Simulation summary

r²SCAN run on low-density amorphous InGaZnO4 (4.75 g/cm³), O vacancy (charge +1; the missing O was bonded to 2 In and 1 Ga; nearest metals Ga at 1.9 Å, In at 2.0 Å, In at 2.5 Å, Ga at 3.3 Å and In at 3.7 Å) (remark: not checked against measurements; a learned potential made the glass; this form is never the stable one in HSE06) finished: standard deviation of the full EPR spectrum due to In, Ga and H hyperfine splittings = 254.2 mT, second-moment width √M_2 of the full In, Ga and H ESR hyperfine envelope omitting the nucleus with the largest share of M_2 = 21.1 mT, PR_spin (fraction of cell, ≈170 atoms) = 0.052